Computed values

α-cristobalite SiO$_{2}$(101) surface with 4.9 single silanol groups per nm², Hf atom (in C13H17HfO; bonded to O and 10 C, and to O of the surface) of the adsorbed product of the step O-H* + Hf(MeCp)2Me(OMe) → O-Hf(MeCp)2(OMe)* + CH4, coverage 0.61 per nm² by r2SCAN ΔSCF on r2SCAN+rVV10 geometries (remark: its lab check passed, but had no case like this; its calibration, in a metal, may not carry over; the product may have lower forms; less sure for a transition metal in a compound) => Hf 4f7/2 core-level binding energy (CLBE, from the surface's pre-adsorption vacuum level, aligned to one measured peak) 21.87 eV
($\bar{1}$11)-oriented monoclinic HfO$_{2}$ after surface hydroxylation (2.3 × 10¹⁴ terminal and 2.3 × 10¹⁴ bridging OH groups/cm²), surface Hf atom (bonded to 6 O, and to S of the adsorbate; 1.8 Å below the adsorbate-free surface's top heavy atom) beside intact adsorbed H2S, coverage 0.76 per nm² by r2SCAN ΔSCF on r2SCAN+rVV10 geometries (remark: its lab check passed, but had no case like this; its calibration, in a metal, may not carry over; less sure for a transition metal in a compound) => Hf 4f7/2 core-level binding energy (CLBE, from the surface's pre-adsorption vacuum level, aligned to one measured peak) 21.44 eV
bare Ru(0001) slab, Hf atom (bonded to 10 C and 2 Cl, and to Ru of the surface) of intact adsorbed HfCp2Cl2, coverage 0.99 per nm² by PBEsol ΔSCF on r2SCAN+rVV10 geometries (remark: its lab check passed, but had no case like this; its calibration, in a metal, may not carry over; at best metastable, as a reacted form is lower; less sure for a transition metal in a compound) => binding energy of the Hf 4f7/2 photoemission line (zero at the Fermi level, calibrated using one measured line) 15.98 eV
hydroxylated monoclinic ZrO2(-111), with 4.5 bridging OH per nm², Hf atom (in C7H12HfNO; bonded to O, N and 5 C, and to 2 O of the surface) of the adsorbed product of the step O-Hf(C5H5)(NMe2)2* + H2O → O-Hf(C5H5)(NMe2)(OH)* + HNMe2 (earlier: HfCp(NMe2)3 binds at O-H and loses NMe2 as HNMe2), coverage 0.75 per nm² by HSE06 ΔSCF on r2SCAN+rVV10 geometries (remark: its lab check passed, but had no case like this; its calibration, in a metal, may not carry over; the product may have lower forms; less sure for a transition metal in a compound) => Hf 4f7/2 core-level binding energy (CLBE, from the surface's pre-adsorption vacuum level, aligned to one measured peak) 20.74 eV